{"compound": "cubic PtSrSi", "space_group": "P213", "method": "r²SCAN", "imaginary part of the interband dielectric function at 0.5 eV": 16, "imaginary part of the interband dielectric function at 0.75 eV": 21, "imaginary part of the interband dielectric function at 1 eV": 27, "imaginary part of the interband dielectric function at 1.25 eV": 24, "imaginary part of the interband dielectric function at 1.5 eV": 18, "imaginary part of the interband dielectric function at 2 eV": 18}
{"compound": "trigonal Cr2CeKO8", "space_group": "P-3m1", "method": "r2SCAN+U", "formation energy per atom [eV/atom]": -2.30}
{"compound": "YNi2Ga3", "space_group": "P6/mmm", "method": "r²SCAN", "Re(ε) at 633 nm": -5.3, "absorptive part ε2 of the complex permittivity for 633 nm light": 18}
{"compound": "triclinic C20H14ClN", "space_group": "P-1", "method": "r2SCAN+rVV10", "average Bader volume per C atom [Å³]": 10.4, "average Bader volume per H atom [Å³]": 6.7, "average Bader volume per N atom [Å³]": 15.7, "average Bader volume per Cl atom [Å³]": 33.0}
{"compound": "monoclinic H4O5S", "space_group": "P21/c", "method": "r2SCAN+rVV10", "hole effective mass mh* at 7° from [001] [m_e]": 9.1, "mh* (∥ b) [m_e]": 20, "hole effective mass at 7 degrees from the direction perpendicular to the bc plane [m_e]": 45}
{"compound": "rhombohedral ordered KGa0.5Al0.5F3", "space_group": "R-3", "method": "r²SCAN", "distance to the convex hull [meV per atom]": 119, "cohesive energy of the solid [eV/atom]": 4.44, "calculated density [g/cm³]": 3.15}
{"compound": "monoclinic SnHgTl2Br4", "space_group": "C2/m", "method": "r2SCAN+rVV10", "distance to the convex hull [meV per atom]": 43, "cohesive energy of the solid [eV/atom]": 2.61, "calculated density [g/cm³]": 6.76, "DFT+SOC formation energy [eV/atom]": -0.705}
{"compound": "monoclinic Al3Cu7", "space_group": "C2/m", "method": "r²SCAN", "small-sphere absorption in water over the 400–700 nm range [μm²/μm³]": 20, "small-sphere absorption in water over the 700–1350 nm range [μm²/μm³]": 2.5}